DFT results

Task: estimate the rev-vdW-DF2 result for InMe3 adsorbed on bare Mo(110) (coverage 0.89 per nm², intact) (remark: partly dissociated, with a bond stretched by over 18%; at best metastable, as a reacted form is lower in r2SCAN+rVV10).
Answer: minimum C-Mo distance between adsorbate C and surface Mo 2.21 Å